Computed values

compound; space group; theory; bulk resistivity at room temperature [μΩ-cm]
Hf2TiAlC4; Pmmm; PBEsol; 24.2